When the reaction O-H* + Ni(dmap)2 → O-Ni(dmap)* + Hdmap (first ligand exchange; dmap = 1-dimethylamino-2-propoxo) on α-cristobalite SiO2(101) with single silanols (one OH per surface Si) at 4.9 per nm² (1.63 nm² surface cell) is calculated with rev-vdW-DF2//r²SCAN+rVV10 (remark: r2SCAN+rVV10 missed its lab check on barriers; a lower path may exist; a spin crossing wasn't calculated), the ΔE‡ (from the adsorbed state) is 1.00 eV, the apparent activation energy (TS relative to the separated reactants) is -0.65 eV, the reverse activation barrier measured from the adsorbed final state is 0.14 eV and the overall barrier height, largest energy difference between any state and a later, higher one, counting desorption is 2.02 eV.